First-principles data

formula	system	method	remark	harmonic normal-mode frequency [cm-1]
bare Si(001) slab with the (2×1) reconstruction	band of the wag of SiH2 bonded to Si (mixed with the wag of H bonded to two Si; one mode per cell) at the reacting site after the step Si2H6(g) → Si2H5* + H* (at the two atoms of one dimer (bare Si and bare Ge)), 2.4 nm² per periodic cell	rev-vdW-DF2	the product may have lower forms	786